Computed values

r2SCAN meta-GGA predicts that Ge2SiSe4 (Pc) has a mean atomic volume of 29.2 Å³ per atom.